the study of a defect (r2SCAN+rVV10, against HSE06's band edges) predicts that a magnesium interstitial in SnSe5 (tin selenide) (space group C2/m) has a formation energy of the defect with the Fermi level at mid-gap, under growth conditions that favour it of 0.04 eV and a midgap interstitial formation energy E_form relative to the elemental phase of -2.97 eV.

r²SCAN gives ScIrIn5 intermetallic (space group P4/mmm) a magnetic moment per atom of 0.00 μB per atom.